Simulation summary

[DFT-r2SCAN] (010) orthorhombic scandium silicide Sc3Si5 surface [Fdd2], outermost layer half a layer of ScSi, subsurface Si: shift of the outer Sc atoms toward the vacuum, relative to the slab midplane = -0.23 Å, shift of the outer Si atoms toward the vacuum, relative to the slab midplane = 0.08 Å
[DFT-r2SCAN] (001) tetragonal potassium mercury oxide K2HgO2 surface [I4/mmm], outermost layer K, subsurface O: shift of the outer K atoms toward the vacuum, relative to the slab midplane = -0.01 Å
[DFT-r2SCAN] Ag2ZnSiO4 [I-4], (100) surface, ending in O over O and Ag2ZnSi: shift of the outer O atoms toward the vacuum, relative to the slab midplane = -0.38 Å
[DFT-r2SCAN] (010) τ7-Al3Fe2Si3 surface, outermost layer Al, subsurface Fe4Al4Si6: shift of the outer Al atoms toward the vacuum, relative to the slab midplane = -0.38 Å
[r2SCAN+rVV10] (011) monoclinic barium arsenide Ba3As14 surface [P2_1/c], outermost layer As, subsurface half a layer of As, Ba, As, As and 2 As: shift of the outer As atoms toward the vacuum, relative to the slab midplane = 0.06 Å
[DFT-r2SCAN] Sr2Pt2In [C2/c], (001) surface, ending in half a plane of In over Sr: shift of the outer In atoms toward the vacuum, relative to the slab midplane = -0.11 Å
[DFT-r2SCAN] (110) spinel magnesium scandium selenide surface [Fd-3m], outermost layer half a layer of Se, subsurface half a layer of Sc, half a layer of Se and MgScSe2: shift of the outer Se atoms toward the vacuum, relative to the slab midplane = 0.12 Å
[DFT-r2SCAN] (131) monoclinic Sc6Sb5Se surface [C2/m], outermost layer Sc6Sb5Se, subsurface Sc6Sb5Se: shift of the outer Sc atoms toward the vacuum, relative to the slab midplane = -0.18 Å, shift of the outer Sb atoms toward the vacuum, relative to the slab midplane = 0.18 Å, shift of the outer Se atoms toward the vacuum, relative to the slab midplane = -0.05 Å